MoTiTe4 (P2/m), on the lattice of HfTiTe4 by GAM => magnetic moment per atom 0.37 μB per atom
rutile O2V (P42/mnm), under uniaxial strain of -0.75% in the [110] direction by HSE12 => magnetic moment per atom 0.33 μB per atom
CaMnP2W (I-4m2), uniaxial strain ∥ [100]: +2%, transverse dimensions constant by GGA-PBEsol => magnetic moment per atom 0.47 μB per atom
Br6NaOs (R-3m), pressure: 1 GPa by GGA-PBEsol => magnetic moment per atom 0.34 μB per atom
CuNdSn3 (I4mm) by GGA-PBEsol (remark: not the ground state) => magnetic moment per atom 0.74 μB per atom
Co8Ta3W (R3m), ferromagnetically ordered by GGA-PBEsol => magnetic moment per atom 0.16 μB per atom
CsCuF6Sc (P312) by HLE17 => magnetic moment per atom 0.11 μB per atom
CrSn2 (P6222), (0001)-plane biaxial strain: +1.5% by v2-sregTM => magnetic moment per atom 0.90 μB per atom